First-principles data

| crystal | symmetry | system | method | remark | result |
|---|---|---|---|---|---|
| AlCdSbS | R3m, No. 160 | - | r²SCAN+rVV10 and r²SCAN | - | Tr(ε<sub>∞</sub>)/3 7.62 |
| ThRu2Si2 | I4/mmm | - | r²SCAN | - | square root of the per-axis mean-square displacement (MSD) of Th at 298 K 0.071 Å; square root of the per-axis mean-square displacement (MSD) of Ru at 298 K 0.058 Å; square root of the per-axis mean-square displacement (MSD) of Si at 298 K 0.066 Å |
| Cs<sub>3</sub>SbO<sub>4</sub> | Pnma, No. 62 | - | r²SCAN+rVV10 and r²SCAN | - | electron Fröhlich parameter α<sub>e</sub> 3.39; stabilisation energy of the electron polaron 103 meV; polaronic electron mass 0.95 m_0; hole Fröhlich coupling constant 10.6; average energy of the polar longitudinal-optic modes 29 meV |
| SnAlAgTe<sub>4</sub> | I-4, No. 82 | - | r²SCAN | signs depend on the cell's orientation | second-order non-linear optical coefficient d14 150 pm/V; second-order non-linear optical coefficient d31 -37.2 pm/V |
| Zn<sub>3</sub>Ru<sub>2</sub>La<sub>2</sub> | C2/m, No. 12 | - | r²SCAN | - | unscreened plasma frequency 2.8 eV; RMS Fermi speed 0.33 ×10⁶ m/s; logarithmic average phonon frequency ω<sub>log</sub> 8.9 meV; α²F(ω)/ω-weighted RMS phonon energy 11 meV; product λ⟨ω²⟩ of electron-phonon coupling strength and mean-square phonon energy 88 meV²; phonon energy at which the cumulative electron-phonon coupling λ(ω) reaches half its total 9.1 meV |
| zinc silicate-III | - | - | r²SCAN | - | percent a-axis strain at 1% volumetric strain 0.35; percentage b-axis strain at 1% volumetric strain 0.27; percent expansion of the c axis for 1% volume expansion 0.38 |
| Bi<sub>2</sub>Ge<sub>2</sub>S<sub>5</sub> | P-3m1, No. 164 | positive charge carriers (holes) | HSE06+SOC | - | S at carrier concentration 1e+18 cm⁻³ and T = 600 K 615 μV/K; S at carrier concentration 1e+19 cm⁻³ and T = 600 K 462 μV/K; S at carrier concentration 1e+20 cm⁻³ and T = 600 K 270 μV/K; S at carrier concentration 1e+21 cm⁻³ and T = 600 K 102 μV/K |
| ErPt2Si2 | P4/nmm | - | r²SCAN | - | percent a-axis strain at 1% volumetric strain 0.44; percent expansion of the c axis for 1% volume expansion 0.12 |
| strontium gallium tantalate | I4/m, No. 87 | electrons in the conduction band | r²SCAN+SOC | - | maximum PF/τ at 300 K with a Seebeck coefficient of at least 100 μV/K in magnitude 11 ×10¹⁰ W/(m K² s) |
| ZnDyPO | R-3m, No. 166 | at 600 K | r²SCAN | - | κ<sub>L</sub> along a 4.3 W m⁻¹ K⁻¹; LTC along the b-axis 4.3 W m⁻¹ K⁻¹; lattice thermal conductivity along the c axis 2.5 W m⁻¹ K⁻¹ |
| Co<sub>7</sub>O<sub>12</sub>As<sub>2</sub> | Imma, No. 74 | at 600 K | r²SCAN+U | - | phonon thermal conductivity (κ<sub>ph</sub>) 4.2 W m⁻¹ K⁻¹; κ<sub>L</sub> (isotopically pure) 4.2 W m⁻¹ K⁻¹; polycrystalline lattice thermal conductivity (100 nm grain size) 3.2 W m⁻¹ K⁻¹; lattice heat diffusivity 1.2 mm²/s; C<sub>V</sub> per unit volume 3.58 MJ/(m³ K); heat-capacity-weighted relative anharmonic linewidth (% of phonon frequency) 4.3 |
| ScGdBr<sub>6</sub> | C2, No. 5 | - | r²SCAN+rVV10 | - | vibrational free energy at 50 K 20 meV/atom; vibrational free energy at 100 K 13 meV/atom; vibrational free energy at 200 K -17 meV/atom; vibrational free energy at 298 K -57 meV/atom; vibrational free energy at 600 K -226 meV/atom; vibrational free energy at 1000 K -509 meV/atom |
| cobalt metaphosphate | C2/c, No. 15 | - | r²SCAN+U | - | root-mean-square displacement of oxygen atoms along a at 298 K 0.104 Å; rms displacement u<sub>rms</sub> of O along [010] at T = 298 K 0.110 Å; O c-axis RMS displacement at 298 K 0.107 Å |
| Sn<sub>3</sub>As<sub>2</sub>Te<sub>2</sub>S<sub>4</sub> | R-3m, No. 166 | - | r²SCAN+SOC | The undoped crystal's own electrons and holes change the coefficient by 10 μV/K or more up to 10¹⁸ per cm³ at 300 K, up to 10¹⁹ at 600 K and up to 10²⁰ at 900 K, and the second set's often at heavier doping and lower temperature too. Those values hang on the gap, and on giving electrons and holes the same relaxation time. r2SCAN usually makes a gap too narrow. HSE06 gives these bands a gap of 0.18 eV | σ<sub>a</sub>/τ (undoped, 300 K) 0.30 ×10¹⁸ per Ω m s; σ<sub>a</sub>/τ (undoped, 600 K) 2.2 ×10¹⁸ per Ω m s; σ<sub>a</sub>/τ (undoped, 900 K) 5.8 ×10¹⁸ per Ω m s |
| BiGaNi<sub>2</sub>Zr<sub>2</sub> | I-42d, No. 122 | at 300 K | r²SCAN | - | third-order force as a percentage of the second-order force for classical thermal displacements 13; 4ph percentage of the scattering rate of heat-carrying modes 3; percentage of lattice thermal conductivity from wave-like tunnelling 2 |
| Hf<sub>3</sub>Se<sub>2</sub> | I4/mmm, No. 139 | - | r²SCAN | - | electron–phonon mass-enhancement parameter λ 0.28; percentage of the electron-phonon coupling constant λ from the three lowest branches 55 %; superconducting transition temperature 0.00 K; anisotropic T<sub>c</sub> 0.00 K; phonon-enhanced Sommerfeld coefficient 4.4 mJ/(K² mol of formula units); D(E<sub>F</sub>) including both spins 0.29 per eV per atom |
| TiMg<sub>3</sub>SrN<sub>4</sub> | Cm, No. 8 | - | r²SCAN | signs depend on the cell's orientation | piezoelectric stress coefficient e<sub>31</sub> -0.10 C/m²; piezoelectric stress coefficient e<sub>32</sub> 0.35 C/m²; piezoelectric stress coefficient e<sub>33</sub> 0.39 C/m²; piezoelectric stress coefficient e<sub>35</sub> 0.25 C/m² |
| GeRuSe | Pmn2<sub>1</sub>, No. 31 | - | r²SCAN | signs depend on the cell's orientation | second-order non-linear optical coefficient d33 -356 pm/V; second-order non-linear optical coefficient d31 -83.9 pm/V; second-order non-linear optical coefficient d32 14.6 pm/V |
| HfMgF<sub>6</sub> | Fm-3m, No. 225 | - | r²SCAN | - | frequency of the strongest IR mode 528 cm^-1; integrated molar absorption coefficient of the strongest IR band 1651 km/mol; total infrared intensity 2507 km/mol; highest polar LO phonon frequency 646 cm^-1 |
| silver orthotellurate | R-3, No. 148 | - | r²SCAN | - | high-frequency dielectric constant ε<sub>∞</sub> 6.12; ionic dielectric constant 8.12; refr. index 2.47; birefringence Δn 0.040; R (below E<sub>g</sub>) 0.180; electronic polarizability volume 28.0 Å³ per formula unit |
| Ir<sub>5</sub>Sc<sub>2</sub>P<sub>2</sub> | P4/mmm, No. 123 | - | r²SCAN | - | unscreened plasma frequency 3.4 eV; RMS Fermi speed 0.46 ×10⁶ m/s; logarithmic average phonon frequency ω<sub>log</sub> 19 meV; α²F(ω)/ω-weighted RMS phonon energy 26 meV; product λ⟨ω²⟩ of electron-phonon coupling strength and mean-square phonon energy 160 meV²; phonon energy at which the cumulative electron-phonon coupling λ(ω) reaches half its total 17 meV |
| AlBaSi<sub>4</sub>O<sub>3</sub>N<sub>5</sub> | Cmc2<sub>1</sub>, No. 36 | - | r²SCAN | - | root-mean-square displacement of nitrogen atoms along a at 298 K 0.080 Å; rms displacement u<sub>rms</sub> of N along [010] at T = 298 K 0.087 Å; N c-axis RMS displacement at 298 K 0.066 Å |
| Cu<sub>8</sub>Fe<sub>2</sub>O<sub>21</sub>P<sub>4</sub> | C2, No. 5 | - | r²SCAN+U and HSE06 | signs depend on the cell's orientation | piezoelectric modulus d<sub>34</sub> -1.1 pC/N; piezoelectric modulus d<sub>36</sub> 0.2 pC/N |
| Zn<sub>2</sub>MoO<sub>7</sub>Se | P2<sub>1</sub>, No. 4 | at 300 K | r²SCAN | - | 50% thermal conductivity accumulation frequency 36 cm^-1; 90% thermal conductivity accumulation frequency 159 cm^-1 |